Computed values

According to DFT-LDA, Ga4InN5 (I-4, no. 82) (compare: mixture) has a V_0 (LDA) of 11.76 Å³ per atom and a LDA formation energy of -0.622 eV atom⁻¹.
At the DFT-LDA level, B12LiMg3Ti2 (P6mm, no. 183) (compare: mixture) shows a V_0 (LDA) of 8.74 Å³ per atom and a LDA formation energy of -0.447 eV atom⁻¹.
According to DFT-LDA, Ga2HgO4 (Fd-3m, no. 227) (compare: mixture) has a V_0 (LDA) of 11.37 Å³ per atom and a LDA formation energy of -1.688 eV atom⁻¹.
At the DFT-LDA level, Ni2Al2GeSi (Pnma) (compare: mixture) shows a V_0 (LDA) of 13.73 Å³ per atom and a LDA formation energy of -0.528 eV atom⁻¹.
According to DFT-LDA, Dy2Ni3B6 (Cmmm) (compare: mixture) (remark: 4f levels left out) has a V_0 (LDA) of 9.97 Å³ per atom and a LDA formation energy of -0.632 eV atom⁻¹.
According to DFT-LDA, Lu2Ta3N4 (P63/mmc) (compare: mixture) has a V_0 (LDA) of 11.93 Å³ per atom and a LDA formation energy of -1.705 eV atom⁻¹.
According to DFT-LDA, GaInNi2 (Pmm2, no. 25) (compare: mixture) has a V_0 (LDA) of 14.85 Å³ per atom and a LDA formation energy of -0.300 eV atom⁻¹.
According to DFT-LDA, CLaNi (P42/mmc, no. 131) (compare: mixture) has a V_0 (LDA) of 16.38 Å³ per atom and a LDA formation energy of -0.265 eV atom⁻¹.
At the DFT-LDA level, Mg4Mo3O16W3 (P3m1, no. 156) (compare: mixture) shows a V_0 (LDA) of 10.65 Å³ per atom and a LDA formation energy of -2.577 eV atom⁻¹.